{"compound": "amorphous oxide with a metal composition of In:Ga:Zn = 2:3:1", "system": "Ga atom (with a share of the trapped electrons; neighbours O at 1.84, 1.92 and 1.93 Å; nearest metal In at 2.75 Å; 1.98 Å from the defect) at an O vacancy (charge 0; the missing O was bonded to 1 In, 1 Ga and 1 Zn; nearest metals In at 1.8 Å, Ga at 2.0 Å, Zn at 2.2 Å, In at 3.3 Å and In at 3.5 Å)", "method": "r2SCAN", "remark": "not checked against measurements; a learned potential made the glass; includes a lasting rearrangement of the glass; with the core hole its sign may differ", "initial-state contribution to the Ga 1s binding energy shift from the average over Ga atoms in the defect-free film [eV]": 0.34, "defect-induced initial-state shift in the Ga 1s binding energy of the same atom [eV]": 0.00}
{"compound": "amorphous oxide of In and Ga in the atomic ratio 2:1", "system": "Ga atom (bonded to 5 O; 2.43 Å from the defect) at interstitial H (charge +1; as a hydroxyl; nearest metals Ga at 2.4 Å, Ga at 2.4 Å, Ga at 2.4 Å, In at 2.8 Å and In at 2.9 Å)", "method": "r2SCAN", "remark": "not checked against measurements; a learned potential made the glass; without the cell's charged background, about 0.2 eV higher per unit of positive charge; with the core hole its sign may differ", "initial-state contribution to the Ga 1s binding energy shift from the average over Ga atoms in the defect-free film [eV]": 0.28, "defect-induced initial-state shift in the Ga 1s binding energy of the same atom [eV]": 0.34}
{"compound": "amorphous In-Ga-Zn oxide (In:Ga:Zn = 1:4:1)", "system": "Ga atom (bonded to 4 O; 3.38 Å from the defect) at interstitial H (charge -1; as a hydroxyl; nearest metals Ga at 2.4 Å, In at 2.7 Å, Ga at 3.0 Å, Ga at 3.3 Å and Ga at 3.4 Å)", "method": "r2SCAN", "remark": "not checked against measurements; a learned potential made the glass; metals trap two of the electrons, and in HSE06 such forms are almost never as stable as charge +1; includes a lasting rearrangement of the glass; without the cell's charged background, about 0.2 eV higher per unit of positive charge; with the core hole its sign may differ", "initial-state contribution to the Ga 1s binding energy shift from the average over Ga atoms in the defect-free film [eV]": 0.00, "defect-induced initial-state shift in the Ga 1s binding energy of the same atom [eV]": 0.12}
{"compound": "Ga2O3 in the amorphous state", "system": "Ga atom (bonded to 6 O; 3.82 Å from the defect) at an O vacancy holding two H (charge +2; as one H on metal and a hydroxyl; the missing O was bonded to 3 Ga; nearest metals Ga at 1.8 Å, Ga at 1.8 Å, Ga at 2.3 Å, Ga at 2.9 Å and Ga at 3.3 Å)", "method": "r2SCAN", "remark": "not checked against measurements; a learned potential made the glass; without the cell's charged background, about 0.2 eV higher per unit of positive charge; with the core hole its sign may differ", "initial-state contribution to the Ga 1s binding energy shift from the average over Ga atoms in the defect-free film [eV]": -0.28, "defect-induced initial-state shift in the Ga 1s binding energy of the same atom [eV]": 0.33}
{"compound": "amorphous oxide of Ga and Zn in the atomic ratio 1:5", "system": "Ga atom (neighbours O at 1.84, 1.85 and 1.86 Å; H at 1.62 Å; nearest metal Zn at 3.01 Å; 1.62 Å from the defect) at an O vacancy holding one H (charge +1; as H on metal; the missing O was bonded to 2 Ga and 1 Zn; nearest metals Ga at 1.7 Å, Zn at 2.0 Å, Ga at 2.9 Å, Zn at 3.1 Å and Ga at 3.4 Å)", "method": "r2SCAN", "remark": "not checked against measurements; a learned potential made the glass; without the cell's charged background, about 0.2 eV higher per unit of positive charge; with the core hole its sign may differ", "initial-state contribution to the Ga 1s binding energy shift from the average over Ga atoms in the defect-free film [eV]": 0.61, "defect-induced initial-state shift in the Ga 1s binding energy of the same atom [eV]": 0.44}
{"compound": "amorphous oxide with a metal composition of In:Ga:Zn = 2:1:1", "system": "Ga atom (with a share of the trapped electrons; neighbours O at 1.86, 1.88 and 2.03 Å; nearest metal Ga at 2.48 Å; 1.64 Å from the defect) at an O vacancy holding one H (charge -1; as H on metal; the missing O was bonded to 1 In, 2 Ga and 1 Zn; nearest metals Ga at 1.6 Å, Ga at 1.6 Å, Zn at 2.1 Å, In at 2.1 Å and In at 3.7 Å)", "method": "r2SCAN", "remark": "not checked against measurements; a learned potential made the glass; it may ionize in a larger cell; metals trap two of the electrons, and in HSE06 such forms are almost never as stable as charge +1; without the cell's charged background, about 0.2 eV higher per unit of positive charge; with the core hole its sign may differ", "initial-state contribution to the Ga 1s binding energy shift from the average over Ga atoms in the defect-free film [eV]": 0.20, "defect-induced initial-state shift in the Ga 1s binding energy of the same atom [eV]": -0.23}
{"compound": "amorphous oxide of Ga and Zn in the atomic ratio 1:1", "system": "Ga atom (bonded to 4 O; 3.32 Å from the defect) at an O vacancy with one H 2.5 Å away (charge -1; as H on metal; the missing O was bonded to 1 Ga and 2 Zn; the metals nearest to the vacant site are Ga at 1.6 Å, Zn at 1.7 Å, Zn at 2.2 Å, Ga at 2.9 Å and Ga at 3.3 Å)", "method": "r2SCAN", "remark": "not checked against measurements; a learned potential made the glass; metals trap two of the electrons; without the cell's charged background, about 0.2 eV higher per unit of positive charge; with the core hole its sign may differ", "initial-state contribution to the Ga 1s binding energy shift from the average over Ga atoms in the defect-free film [eV]": 0.01, "defect-induced initial-state shift in the Ga 1s binding energy of the same atom [eV]": -0.01}
{"compound": "amorphous In-Ga-Zn oxide (In:Ga:Zn = 1:3:6)", "system": "Ga atom (bonded to 4 O; 2.55 Å from the defect) at an O vacancy (charge +2; the missing O was bonded to 1 Ga and 2 Zn; nearest metals Zn at 2.3 Å, Zn at 2.4 Å, Ga at 2.5 Å, Zn at 2.9 Å and Ga at 3.0 Å)", "method": "r2SCAN", "remark": "not checked against measurements; a learned potential made the glass; without the cell's charged background, about 0.2 eV higher per unit of positive charge; with the core hole its sign may differ", "initial-state contribution to the Ga 1s binding energy shift from the average over Ga atoms in the defect-free film [eV]": 0.29, "defect-induced initial-state shift in the Ga 1s binding energy of the same atom [eV]": 0.75}